* ZnCdMg2S2O2 (space group Pm), N incorporated on the O sublattice (N_{O}) (next to 2 Mg), 12.5% N: r²SCAN (remark: doubtful) maximum local spin moment 0.535 μB